{"compound": "α-cristobalite SiO2(101) with 4.9 single silanols per nm²", "system": "band of the antisymmetric Mo-Cl stretch of Cl bonded to Mo (the lower in wavenumber of 2 such; one mode per cell) at the reacting site before the step O-MoCl4* + AlEt3 → O-MoEtCl3* + AlEt2Cl (earlier: MoCl5 binds at O-H and loses Cl as HCl), 1.6 nm² cell", "method": "rev-vdW-DF2", "remark": "such values missed their lab check in r2SCAN+rVV10; less sure, as it couples to atoms that were held", "ν̃_harm [cm-1]": 372}